DFT results

When Rb3CuZrS4 [C2] is calculated with r²SCAN, the net magnetization is 0.00 μ_B/atom.
When ZnMoN2 [P-6m2] is calculated with r²SCAN, the net magnetization is 0.00 μ_B/atom.
We ran PBE on RuB2-type OsB₂ and found that its net magnetization is 0.00 μ_B/atom.
When K₅NbC₈N₈ [I-4] is calculated with r²SCAN, the net magnetization is 0.00 μ_B/atom.
We ran HSE06 on SnPbCs₂I₆ [P312] and found that its net magnetization is 0.00 μ_B/atom.
When Ba2PdF6 [Cmce] is calculated with r²SCAN, the net magnetization is 0.00 μ_B/atom.
When HgBaGe₂Se₆ [P1] is calculated with r²SCAN+rVV10, the net magnetization is 0.00 μ_B/atom.
We ran r²SCAN+rVV10 on goethite (FeO₂H) and found that its net magnetization is 0.00 μ_B/atom.
When beta-UCdO₄ is calculated with r²SCAN, the net magnetization is 0.00 μ_B/atom.
When MnCu [P63/mmc] is calculated with PBE, the net magnetization is 0.00 μ_B/atom.
We ran r²SCAN+U on quadruple perovskite Mn₇BiO₁₂ [Cm] and found that its net magnetization is 1.40 μ_B/atom.
When FeAgK₂Cl₆ [P2₁/c] is calculated with r²SCAN+rVV10, the net magnetization is 0.00 μ_B/atom.
We ran r²SCAN on LaRhIn [P-62m] and found that its net magnetization is 0.00 μ_B/atom.
When CuCs₂BSe₃ [C2/c] is calculated with PBE, the net magnetization is 0.00 μ_B/atom.
We ran PBE on ZnAgPS₄ [I-4] and found that its net magnetization is 0.00 μ_B/atom.
We ran r²SCAN+rVV10 on AuBaTeF [P2₁/m] and found that its net magnetization is 0.00 μ_B/atom.
We ran PBE on UNa₄O₅ [I4/m] and found that its net magnetization is 0.00 μ_B/atom.
We ran r²SCAN+U on AgCo2F6 [P1] and found that its net magnetization is 0.11 μ_B/atom.
When Ta₂LiNaO₆ [Immm] is calculated with PBEsol, the net magnetization is 0.00 μ_B/atom.
When Be₂Hf₅P [I4/mcm] is calculated with r²SCAN, the net magnetization is 0.50 μ_B/atom.
We ran r²SCAN+rVV10 on tetragonal perovskite CoBiO₃ and found that its net magnetization is 0.00 μ_B/atom.
We ran r²SCAN on BeNaN [Pnma] and found that its net magnetization is 0.00 μ_B/atom.
We ran r²SCAN+rVV10 on CdPbI₂Br₂ [C2/m] and found that its net magnetization is 0.00 μ_B/atom.
We ran r²SCAN+rVV10 on CsOH·4H2O [Amm2] and found that its net magnetization is 0.00 μ_B/atom.